Simulation summary

1. isolated slab with 6 metal-atom layers built from bulk ferroelectric Pca21 HfO₂ in the (001) orientation, polar axis c, 1×2 cell, with 2 × (OH⁻ added on the positive face and H⁺ added on the negative face), doped with 1 La for Hf and 1 F for O per 52 Å² cell, dopants in the outermost cation layer at the polarization's negative face: r2SCAN+rVV10 (remark: not checked against measurements; sensitive to the arrangement of H) change on doping in the vacuum-level step (polarization's positive face minus polarization's negative face) 0.23 eV